Relaxed structures from a DFT study of an O dangling bond (backed by one Si) near the interface of SiO2 on Si(110)

They can include metastable forms and reference structures, such as a clean host or a free molecule. Learned potentials proposed many of the starting structures, and made any amorphous part.

A reaction's end (H8O73Si152), relaxed in HSE06:
233
Lattice="10.8886 0 0 0 11.5491 0 -0.1241 0.8352 31.0585" pbc="T T T"
Si 1.518 0.318 0.646
Si 1.527 4.093 0.555
Si 7.934 2.167 0.657
Si 2.869 6.047 0.696
Si 7.963 6.088 0.659
Si 1.445 7.902 0.691
Si 2.734 9.87 0.738
Si 2.917 2.204 0.798
Si 8.064 9.935 0.822
Si 6.628 0.221 0.858
Si 6.68 4.139 0.874
Si 6.689 8.039 0.877
Si 0.033 4.119 2.45
Si 0.018 0.3 2.511
Si 9.51 2.203 2.456
Si 9.525 6.043 2.464
Si -0.002 7.962 2.563
Si 9.546 9.912 2.629
Si 4.075 6.043 2.713
Si 4.001 9.887 2.72
Si 5.351 0.253 2.788
Si 4.065 2.213 2.813
Si 5.408 4.126 2.804
Si 5.385 7.996 2.793
Si 1.299 0.284 4.519
Si 8.19 2.198 4.464
Si 1.292 4.13 4.484
Si 8.195 6.045 4.468
Si 1.302 7.967 4.54
Si 6.827 0.272 4.591
Si 2.639 2.21 4.63
Si 6.845 4.125 4.613
Si 2.657 6.047 4.567
Si 6.836 7.972 4.61
Si 2.639 9.9 4.597
Si 8.187 9.901 4.564
Si 9.506 2.198 6.426
Si 10.853 4.129 6.431
Si 9.503 6.053 6.433
Si 5.429 0.278 6.485
Si 10.859 0.277 6.461
Si 4.063 2.205 6.498
Si 5.436 4.125 6.496
Si 4.064 6.045 6.464
Si 5.429 7.972 6.497
Si 10.86 7.971 6.476
Si 4.062 9.9 6.479
Si 9.513 9.899 6.495
Si 1.35 0.275 8.378
Si 6.779 0.276 8.405
Si 2.705 2.203 8.408
Si 8.139 2.2 8.354
Si 1.343 4.126 8.354
Si 6.782 4.125 8.412
Si 2.71 6.048 8.386
Si 8.135 6.053 8.359
Si 1.352 7.972 8.388
Si 6.775 7.975 8.423
Si 2.711 9.898 8.408
Si 8.135 9.898 8.4
Si 4.06 2.2 10.326
Si 9.509 2.197 10.269
Si -0.025 4.129 10.272
Si 5.42 4.125 10.327
Si 4.064 6.051 10.311
Si 9.507 6.056 10.272
Si -0.013 7.974 10.31
Si 5.423 7.976 10.35
Si 4.063 9.897 10.339
Si 9.514 9.895 10.305
Si -0.019 11.821 10.297
Si 5.419 11.823 10.322
Si 2.68 2.199 12.226
Si 8.145 2.195 12.189
Si 1.334 4.133 12.197
Si 6.793 4.127 12.231
Si 2.701 6.054 12.222
Si 8.149 6.056 12.196
Si 1.34 7.978 12.246
Si 8.162 9.896 12.228
Si 1.335 11.814 12.228
Si 6.794 11.811 12.226
Si 6.791 7.984 12.272
Si 2.703 9.899 12.265
Si 4.073 2.183 14.112
Si 9.527 2.191 14.085
Si -0.024 4.124 14.114
Si 5.413 4.113 14.138
Si 4.088 6.071 14.123
Si 9.506 6.062 14.11
Si 5.421 11.822 14.135
Si -0.016 7.977 14.177
Si 5.422 7.995 14.205
Si 4.043 9.903 14.213
Si 9.503 9.89 14.161
Si -0.019 11.815 14.154
Si 1.467 4.104 15.936
Si 8.214 2.197 16.01
Si 6.795 4.092 16.031
Si 2.719 6.066 16.015
Si 8.076 6.053 15.971
Si 8.077 9.907 16.038
Si 6.785 11.854 16.042
Si 2.777 2.163 16.051
Si 1.304 7.969 16.139
Si 1.33 11.849 16.091
Si 6.707 7.988 16.19
Si 2.672 9.899 16.161
Si 0.181 4.189 17.833
Si 9.508 5.935 17.785
Si 9.64 2.331 17.905
Si 4.041 5.973 17.947
Si 9.416 9.971 17.938
Si 4.132 2.181 17.989
Si 5.471 4.104 17.982
Si 10.671 7.969 17.973
Si -0.043 11.825 18.023
Si 5.461 11.793 17.986
Si 3.985 9.98 18.15
Si 5.275 7.938 18.156
O 8.607 2.763 19.117
O 8.599 5.511 19.101
H 3.231 2.197 19.178
O 1.011 4.316 19.266
O 3.12 5.897 19.302
O 8.54 10.1 19.333
O 6.427 11.696 19.315
O 6.384 4.127 19.361
O 0.857 11.62 19.386
O 3.128 10.309 19.532
O 6.056 7.668 19.599
Si 7.966 4.139 19.686
Si 1.907 5.314 20.18
Si 0.28 7.924 20.249
Si 7.433 10.843 20.24
Si 1.761 10.671 20.34
O 1.038 6.562 20.711
O 1.061 9.267 20.713
H 9.851 7.937 20.909
Si 6.095 8.188 21.123
O 6.67 9.696 21.084
O 8.296 4.13 21.242
O 8.084 11.884 21.288
O 2.475 4.522 21.455
O 1.927 11.454 21.734
O 4.62 8.248 21.801
O 6.958 7.207 22.101
O 3.051 2.105 22.339
O 4.927 3.96 22.338
Si 3.332 3.685 22.508
Si 8.712 4.595 22.708
Si 7.693 0.826 22.778
O 6.6 2.005 22.767
O 9.162 6.156 22.791
Si 2.06 0.979 22.933
H 0.954 7.886 23.112
O 9.943 3.714 23.239
Si 8.081 7.264 23.285
H 0.452 7.39 23.346
O 0.686 1.681 23.425
Si 6.066 3.403 23.358
Si 4.438 8.358 23.407
O 8.404 8.855 23.447
O 9.015 1.273 23.56
O 7.343 4.375 23.563
O 7.009 11.157 23.553
O 3.202 9.308 23.777
Si 10.191 2.287 23.966
O 2.929 4.045 24.044
O 4.093 6.888 24.007
O 5.817 8.927 24.05
Si 7.227 9.714 24.195
O 2.694 11.805 24.24
H 0.419 9.249 24.482
O 0.803 10.104 24.678
O 5.334 3.259 24.805
O 7.833 6.84 24.848
Si 2.402 10.302 24.774
Si 3.895 3.795 25.329
Si 3.604 6.699 25.543
O 10.105 2.535 25.572
O 2.004 6.935 25.673
O 7.61 9.942 25.745
O 10.287 7.139 25.948
O 9.055 4.876 26.14
O 4.02 5.23 26.074
Si 8.805 6.471 26.094
H 6.672 0.714 26.277
O 3.261 2.691 26.305
O 2.907 10.059 26.298
O 4.362 7.845 26.377
Si 0.805 7.038 26.747
Si 9.464 3.439 26.753
Si 6.792 10.897 26.782
O 5.345 10.254 26.992
Si 4.091 9.278 27.077
O 8.142 2.799 27.445
O 8.124 7.035 27.442
O 1.395 1.306 27.606
Si 2.664 2.29 27.737
O 0.877 5.782 27.73
O 1.02 8.32 27.69
O 10.496 3.592 27.992
O 7.516 10.893 28.223
O 9.894 12.032 28.387
O 2.189 3.64 28.498
O 9.705 9.434 28.533
O 3.764 1.506 28.629
Si 0.804 4.462 28.625
O 3.868 8.894 28.636
O 7.389 4.955 28.739
Si 7.466 3.36 28.806
Si 7.414 6.552 28.803
Si 0.569 12.122 28.78
O 5.945 2.851 28.894
O 5.904 7.131 28.884
Si 0.379 9.186 28.872
O 1.137 10.615 28.948
Si 8.951 10.816 28.904
Si 4.759 7.99 29.646
Si 4.811 2.068 29.718
O 8.313 2.925 30.128
O 8.287 6.989 30.109
O 0.704 1.327 30.207
O 0.568 4.837 30.18
O 0.502 8.509 30.33
O 3.756 7 30.447
O 8.834 10.891 30.506
O 5.523 0.903 30.579
O 4.002 3.038 30.726
O 5.516 8.984 30.665
H 3.554 10.706 30.657
H 5.593 5.03 30.805

A reaction's end (H8O73Si152), relaxed in HSE06:
233
Lattice="10.8886 0 0 0 11.5491 0 -0.1241 0.8352 31.0585" pbc="T T T"
Si 1.519 0.318 0.646
Si 1.529 4.092 0.556
Si 7.935 2.167 0.657
Si 2.87 6.047 0.696
Si 7.965 6.088 0.659
Si 1.447 7.902 0.692
Si 2.736 9.869 0.738
Si 2.919 2.204 0.798
Si 8.066 9.935 0.822
Si 6.63 0.221 0.859
Si 6.682 4.139 0.874
Si 6.69 8.039 0.877
Si 0.019 0.3 2.512
Si 9.512 2.203 2.456
Si 0.034 4.119 2.45
Si 9.527 6.043 2.465
Si -0.001 7.962 2.564
Si 9.548 9.912 2.629
Si 4.077 6.043 2.713
Si 4.003 9.886 2.72
Si 5.352 0.253 2.788
Si 4.067 2.212 2.813
Si 5.41 4.126 2.805
Si 5.387 7.996 2.793
Si 1.301 0.284 4.519
Si 8.192 2.198 4.464
Si 1.293 4.13 4.484
Si 8.196 6.045 4.468
Si 1.304 7.967 4.54
Si 6.828 0.272 4.591
Si 2.64 2.209 4.631
Si 6.846 4.125 4.614
Si 2.658 6.047 4.567
Si 6.837 7.972 4.61
Si 2.64 9.899 4.598
Si 8.189 9.901 4.564
Si 9.507 2.198 6.426
Si 10.855 4.128 6.431
Si 9.504 6.053 6.433
Si 5.43 0.278 6.486
Si 10.86 0.277 6.462
Si 4.065 2.205 6.499
Si 5.438 4.125 6.496
Si 4.065 6.045 6.464
Si 5.431 7.972 6.497
Si 10.861 7.97 6.477
Si 4.064 9.9 6.479
Si 9.514 9.898 6.495
Si 1.352 0.274 8.378
Si 6.78 0.275 8.405
Si 2.707 2.202 8.408
Si 8.14 2.2 8.354
Si 1.344 4.126 8.354
Si 6.783 4.125 8.412
Si 2.711 6.048 8.386
Si 8.137 6.053 8.359
Si 1.353 7.972 8.388
Si 6.776 7.974 8.423
Si 2.713 9.898 8.408
Si 8.137 9.898 8.401
Si 4.061 2.2 10.326
Si 9.511 2.197 10.269
Si -0.024 4.129 10.272
Si 5.422 4.125 10.326
Si 4.066 6.051 10.311
Si 9.508 6.055 10.272
Si -0.011 7.974 10.31
Si 5.425 7.976 10.35
Si 4.064 9.897 10.339
Si 9.515 9.895 10.305
Si -0.018 11.821 10.297
Si 5.421 11.823 10.322
Si 2.681 2.198 12.226
Si 8.146 2.195 12.189
Si 1.335 4.133 12.197
Si 6.794 4.127 12.231
Si 2.702 6.054 12.222
Si 8.151 6.056 12.196
Si 1.341 7.978 12.246
Si 8.163 9.896 12.228
Si 1.336 11.814 12.228
Si 6.795 11.811 12.226
Si 6.792 7.984 12.272
Si 2.704 9.899 12.265
Si 4.075 2.182 14.112
Si 9.528 2.191 14.084
Si -0.023 4.124 14.114
Si 5.414 4.113 14.137
Si 4.089 6.07 14.123
Si 9.507 6.062 14.11
Si 5.422 11.822 14.135
Si -0.014 7.977 14.177
Si 5.424 7.995 14.205
Si 4.044 9.903 14.213
Si 9.504 9.89 14.161
Si -0.018 11.814 14.154
Si 1.468 4.104 15.936
Si 8.215 2.197 16.01
Si 6.796 4.092 16.031
Si 2.72 6.066 16.015
Si 8.077 6.053 15.97
Si 8.078 9.907 16.038
Si 6.786 11.854 16.042
Si 2.779 2.163 16.051
Si 1.305 7.968 16.139
Si 1.331 11.849 16.09
Si 6.708 7.988 16.19
Si 2.673 9.899 16.161
Si 0.182 4.189 17.833
Si 9.509 5.935 17.785
Si 9.641 2.331 17.905
Si 4.043 5.972 17.946
Si 9.417 9.971 17.938
Si 4.133 2.181 17.989
Si 5.473 4.104 17.982
Si 10.672 7.968 17.972
Si -0.042 11.825 18.023
Si 5.462 11.793 17.986
Si 3.986 9.979 18.15
Si 5.276 7.938 18.156
O 8.608 2.763 19.117
O 8.6 5.511 19.1
H 3.232 2.197 19.178
O 1.012 4.317 19.266
O 3.121 5.896 19.302
O 8.541 10.1 19.334
O 6.428 11.696 19.314
O 6.385 4.127 19.361
O 0.859 11.62 19.385
O 3.128 10.308 19.532
O 6.057 7.667 19.6
Si 7.967 4.139 19.686
Si 1.908 5.314 20.18
Si 0.281 7.924 20.249
Si 7.434 10.843 20.24
Si 1.761 10.671 20.34
O 1.041 6.563 20.711
O 1.061 9.268 20.713
H 9.852 7.936 20.907
Si 6.096 8.188 21.123
O 6.671 9.696 21.084
O 8.297 4.131 21.241
O 8.085 11.884 21.288
O 2.475 4.521 21.455
O 1.928 11.454 21.734
O 4.62 8.248 21.802
O 6.958 7.207 22.101
O 3.052 2.105 22.34
O 4.928 3.96 22.338
Si 3.333 3.685 22.509
Si 8.713 4.596 22.708
Si 7.694 0.826 22.778
O 6.601 2.006 22.767
O 9.163 6.157 22.791
Si 2.061 0.979 22.933
H 0.959 7.884 23.112
O 9.944 3.714 23.239
Si 8.082 7.264 23.285
H 0.455 7.391 23.349
O 0.687 1.681 23.425
Si 6.066 3.403 23.358
Si 4.439 8.358 23.407
O 8.404 8.855 23.447
O 9.017 1.272 23.559
O 7.343 4.376 23.562
O 7.01 11.158 23.553
O 3.202 9.307 23.777
Si 10.192 2.287 23.966
O 2.931 4.045 24.044
O 4.094 6.888 24.007
O 5.817 8.928 24.05
Si 7.227 9.714 24.196
O 2.694 11.804 24.24
H 0.42 9.249 24.477
O 0.804 10.102 24.682
O 5.335 3.259 24.804
O 7.835 6.84 24.849
Si 2.403 10.301 24.775
Si 3.897 3.795 25.329
Si 3.606 6.699 25.544
O 10.106 2.536 25.572
O 2.006 6.936 25.674
O 7.611 9.943 25.745
O 10.289 7.139 25.948
O 9.057 4.877 26.14
O 4.021 5.23 26.075
Si 8.807 6.472 26.095
H 6.673 0.715 26.278
O 3.263 2.691 26.305
O 2.909 10.058 26.298
O 4.364 7.846 26.377
Si 0.807 7.038 26.747
Si 9.466 3.439 26.753
Si 6.793 10.897 26.782
O 5.346 10.255 26.993
Si 4.092 9.278 27.078
O 8.143 2.799 27.445
O 8.126 7.036 27.443
O 1.396 1.306 27.607
Si 2.666 2.289 27.737
O 0.878 5.781 27.73
O 1.021 8.319 27.691
O 10.498 3.591 27.992
O 7.517 10.893 28.223
O 9.895 12.032 28.387
O 2.19 3.639 28.498
O 9.707 9.434 28.533
O 3.765 1.506 28.629
Si 0.806 4.462 28.625
O 3.87 8.893 28.637
O 7.391 4.955 28.739
Si 7.467 3.36 28.806
Si 7.416 6.552 28.803
Si 0.571 12.121 28.781
O 5.946 2.851 28.894
O 5.905 7.131 28.884
Si 0.38 9.186 28.873
O 1.138 10.614 28.949
Si 8.953 10.816 28.905
Si 4.76 7.989 29.647
Si 4.813 2.068 29.719
O 8.315 2.925 30.128
O 8.288 6.989 30.109
O 0.706 1.327 30.207
O 0.57 4.836 30.18
O 0.503 8.509 30.331
O 3.758 7 30.447
O 8.835 10.891 30.507
O 5.525 0.903 30.579
O 4.004 3.038 30.727
O 5.518 8.984 30.665
H 3.555 10.706 30.657
H 5.595 5.03 30.805
